| compound | system | functional | remark | non-dissociative adsorption energy (negative if bound) [eV] |
|---|---|---|---|---|
| bare Ru(0001) surface | dicobalt hexacarbonyl tert-butylacetylene adsorbed on a full inhibitor layer of (dimethylamino)trimethylsilane (bound by SiMe3(NMe2) → SiC5H14N* + ½ H2; 1.9 per nm²), less one molecule per cell,, supercell area of 1.57 nm² | r2SCAN+rVV10 | not checked against measurements | -7.68 |
| amorphous HfO2 with 6.7 OH per nm² | tris(methylcyclopentadienyl)yttrium adsorbed on a full inhibitor layer of (dimethylamino)trimethylsilane (bound by SiMe3(NMe2) + H* → SiC3H9* + C2H7N; 2.5 per nm²), less one molecule per cell,, 1.19 nm² cell | optB88-vdW//r2SCAN+rVV10 | not checked against measurements; one patch of a glass that a learned potential made | -1.36 |
| bare W(110) surface | MoOF4 adsorbed on a full inhibitor layer of butanethiol (bound by BuSH → C4H9S* + ½ H2; 6.1 per nm²), supercell area of 1.48 nm² | rev-vdW-DF2//r2SCAN+rVV10 | not checked against measurements; the adsorbed precursor is ionized, so this holds only at about one per cell | -1.05 |
| bare (100) face of TiN | MoCl5 adsorbed on a full inhibitor layer of 2,2,6,6-tetramethyl-3,5-heptanedione (enol) (bound by Hthd → C11H19O2* + ½ H2; 1.7 per nm²), supercell area of 1.78 nm² | r2SCAN+rVV10 | not checked against measurements | -5.58 |
| bare Cu(111) surface | bis(2,4-dimethylpentadienyl)ruthenium adsorbed on a full inhibitor layer of aniline (bound by aniline → C6H6N* + ½ H2; 5.4 per nm²), less one molecule per cell,, supercell area of 1.48 nm² | optB88-vdW//r2SCAN+rVV10 | not checked against measurements | -0.76 |
| bare Mo(110) surface | MoO2Cl2 adsorbed on a full inhibitor layer of benzenethiol (bound by PhSH → C6H5S* + ½ H2; 2.0 per nm²), less one molecule per cell,, supercell area of 1.54 nm² | optB88-vdW//r2SCAN+rVV10 | not checked against measurements | -4.33 |
| non-crystalline SiO2 with 4.1 surface OH groups per square nanometer | bis(cyclopentadienyl)nickel adsorbed on a full inhibitor layer of (dimethylamino)trimethylsilane (bound by SiMe3(NMe2) + H* → SiC3H9* + C2H7N; 2.8 per nm²), less one molecule per cell,, supercell area of 1.45 nm² | HSE06-D3(BJ)//r2SCAN+rVV10 | not checked against measurements; one patch of a glass that a learned potential made; the slab has a lower form | -0.76 |
| Si0.5Ge0.5(100)-(2×1), with one H on each dimer atom | Si3H8 adsorbed, 1.22 nm² cell | ωB97M-V//r2SCAN+rVV10 | not checked against measurements; one random arrangement of the alloy | -0.63 |
| (NH2 + H)/Si(100)-(2×1) (1 NH2 and 1 H per dimer, all NH2 on the same side of the row) | (cyclopentadienyl)tris(dimethylamido)hafnium adsorbed, supercell area of 1.18 nm² | ωB97M-V//r2SCAN+rVV10 | not checked against measurements | -0.87 |